a-InGaZnO$_4$, Ga atom (bonded to 6 O; 3.92 Å from the defect) at an O vacancy (charge 0; the missing O was bonded to 3 In and 1 Ga; nearest metals In at 1.7 Å, In at 2.2 Å, Ga at 2.2 Å, In at 2.3 Å and Ga at 3.5 Å) / r²SCAN (remark: not checked against measurements; a learned potential made the glass; it may ionize in a larger cell; with the core hole its sign may differ) / initial-state ΔBE(Ga 1s) vs. the Ga mean in the defect-free film -0.17 eV / initial-state Ga 1s core-level binding energy shift relative to the same atom in the defect-free structure 0.28 eV